First-principles data

[GGA-PBEsol] PtNiAl2 (space group Cm) (remark: without LO-TO splitting): top zone-centre optical mode = 379 cm⁻¹
[GGA-PBEsol] In₂Cu₂Co (space group #156), at 8 GPa (remark: without LO-TO splitting): top zone-centre optical mode = 254 cm⁻¹
[r²SCAN] Cd5S2Se3 (space group R3m), -0.5% biaxial strain in the (0001) plane (remark: without LO-TO splitting): top zone-centre optical mode = 290 cm⁻¹
[HSE06+D3] AlBrI₂ (space group #2) (remark: without LO-TO splitting): top zone-centre optical mode = 440 cm⁻¹
[r²SCAN] Ga3AlPAs3 (space group R3m), +2.4% biaxial strain in the (11-20) plane (remark: without LO-TO splitting): top zone-centre optical mode = 366 cm⁻¹
[HISS] Sr₂CN₂F₂ (space group #164), +0.5% uniaxial strain along [1-100] (remark: without LO-TO splitting): top zone-centre optical mode = 2202 cm⁻¹
[LDA] HgP2 (space group P63/mmc) (remark: without LO-TO splitting): top zone-centre optical mode = 504 cm⁻¹
[r²SCAN] LiVCoAl (space group F-43m), +2.4% biaxial strain in the (001) plane (remark: without LO-TO splitting): top zone-centre optical mode = 521 cm⁻¹